| Compound | Symmetry | Method | Remark | E_form [eV atom⁻¹] |
|---|---|---|---|---|
| Pt₃Pd₆TlCd₂ | C2/m, No. 12 | PBEsol | - | -0.20 |
| ZrPtPdAu | Pmmm, No. 47 | MACE-MPA-0 (machine-learned potential) | - | -0.68 |
| BeCd₃ZnTe₅ | R3m, No. 160 | PBEsol | - | -0.32 |
| Nb₅MoC₃N₃ | P3m1, No. 156 | PBEsol | - | -0.85 |
| RbHI₂ | I4/mcm, No. 140 | SevenNet-0 (machine-learned potential) | - | -0.85 |
| In4PbS3 | I4/mmm | N12 | - | -0.11 |
| SrLaAgIn | F-43m, No. 216 | r2SCAN | - | -0.43 |
| Zr₂InC | R-3m, No. 166 | HSE06 | doubtful: it includes the strain energy of another functional's geometry | -0.84 |
| Ti₅Ag₃ | P-4m2, No. 115 | PBEsol | - | 0.02 |
| BeZnTeS | Cm, No. 8 | PBEsol | - | -0.60 |
| RuCuAl2 | Fm-3m | HSE06 | - | -0.53 |
| Pt3Au6Zn2Hg | Cmm2 | LDA | doubtful: it includes the strain energy of another functional's geometry | -0.10 |
| Cs₂LiInCl₆ | P-3m1, No. 164 | PET-OMat-S (machine-learned potential) | - | -1.84 |
| Mg₃CaO₄ | Cmmm, No. 65 | r2SCAN | - | -2.99 |
| In₃AsSb₂ | Pmm2, No. 25 | r2SCAN | - | -0.27 |
| TiHf2NbC2 | Pm | MACE-MPA-0 (machine-learned potential) | - | -0.64 |
| AgCuCdGeSe4 | I-4 | HSE06 | - | -0.44 |
| LuTiGa | P4/nmm, No. 129 | r2SCAN | - | -0.48 |
| TaMo₇ | Cmmm, No. 65 | PET-OMAD-S (machine-learned potential) | - | -0.05 |
| SrMgCuZn | R3m, No. 160 | PBEsol | - | -0.09 |
| full-Heusler HfRh₂Al | - | HSE06 | - | -1.23 |
| TaNb₃AsBi₃ | Pmm2, No. 25 | OFR2 | - | 0.10 |
| TiSiTa₂C₄ | P2/m, No. 10 | PBEsol | - | -0.33 |
| In₄NSbPAs | Cm, No. 8 | PBEsol | - | 0.00 |